DFT results

A neutral Zr vacancy in a sheet of ZrBrCl (36-atom cell) was studied in PBEsol, where its electron affinity equals 4.33 eV.
orthorhombic HNSr(110) (space group Cmcm) (12.0 Å thick film) was studied in HISS, where its electron affinity equals 1.22 eV.
orthorhombic O$_{2}$Sr(100) (space group Immm) (6.3 Å thick film) was studied in PBEsol, where its electron affinity equals 1.60 eV.
monoclinic Ge$_{2}$Si$_{3}$Sn(010) (space group Cm) (6.0 Å thick hydrogen-passivated film) was studied in LDA, where its electron affinity equals 3.31 eV.
Within PBEsol, the (010) surface of Y3Sc2InN6 (space group Cmmm) (7.1 Å film) is found to have an electron affinity of 2.25 eV.
monoclinic ordered Cd$_{0.8}$Zn$_{0.2}$Te(010) (space group Cm) (4.5 Å thick film) was studied in r2SCAN, where its electron affinity equals 3.18 eV.
orthorhombic N$_{2}$OTaY(100) (space group Pnma) (11.4 Å thick film) was studied in HISS+SOC, where its electron affinity equals 2.93 eV.
tetragonal FePtSb$_{2}$Ti$_{2}$(110) (space group I$\bar{4}$2d) (8.5 Å thick film) was studied in LDA, where its electron affinity equals 4.14 eV.
Within optPBE-vdW, orthorhombic I$_{3}$Tl(001) (space group Pnma) (14.4 Å thick film) is found to have an electron affinity of 4.47 eV.
Within LDA, tetragonal BaBiHMg(100) (space group P4/nmm) (7.1 Å thick film) is found to have an electron affinity of 3.06 eV.
Within r2SCAN, trigonal Al$_{2}$As$_{3}$In$_{2}$P(11$\bar{2}$0) (space group P3m1) (4.1 Å thick film) is found to have an electron affinity of 3.55 eV.
Within r2SCAN, monoclinic Cl$_{6}$K$_{2}$Pu(110) (space group C2/m) (11.7 Å thick film) (remark: doubtful: the cells may differ in a second way, such as a distortion that only some of them made, so their differences needn't come from the stated change) is found to have an electron affinity of 5.46 eV.
A (100) film of Zn2Ge3O8 (about 10 Å thick (on the ordered crystal's own axes), with Mg for the outermost Zn) was studied in HSE12s, where its electron affinity equals 1.92 eV.
Within r2SCAN, monoclinic CoPSe(100) (space group P2$_{1}$/c) (16.6 Å thick film) is found to have an electron affinity of 4.66 eV.
orthorhombic LiNaTe(010) (space group Pnma) (4.6 Å thick film) was studied in r2SCAN, where its electron affinity equals 1.91 eV.
Within r²SCAN+D3(BJ), a (1 0 0) slab of In$_2$CuAsS$_2$ (space group I$\bar{4}$m2, no. 119) (slab thickness = 4.1 Å) is found to have an electron affinity of 4.06 eV.
A sheet of HfP2O6F2 (space group P-3m1) (1 layer) was studied in r²SCAN+D3(BJ)-ATM, where its electron affinity equals 2.74 eV.
A two-dimensional structure of monoclinic ordered MoS$_{1.2}$Se$_{0.8}$ (space group Cm) (1L) was studied in HISS, where its electron affinity equals 4.19 eV.
Within PBEsol, orthorhombic CKNS(010) (6.6 Å thick film) is found to have an electron affinity of 1.85 eV.
Within N12, monoclinic AsCa$_{2}$NZn(010) (space group P2$_{1}$/m) (3.8 Å thick film) is found to have an electron affinity of 1.97 eV.
Within r²SCAN+D3(BJ)-ATM, orthorhombic O$_{5}$RbSr$_{2}$Ta(010) (space group Immm) (9.4 Å thick film) is found to have an electron affinity of 3.03 eV.
The (0001) surface of alpha-Ga2O3 (space group R-3c) (6.7 Å film) was studied in PBEsol, where its electron affinity equals 4.09 eV. In experiments on Ga2O3 (β), the electron affinity is 4 eV (bulk).
tetragonal At$_{2}$Cl$_{2}$Cs$_{2}$Pb(100) (space group I4/mmm) (5.7 Å thick film) was studied in PBEsol, where its electron affinity equals 2.46 eV.
orthorhombic ordered Mg$_{0.4}$Cd$_{0.6}$Te(100) (space group Imm2) (9.2 Å thick film) was studied in TM, where its electron affinity equals 3.51 eV.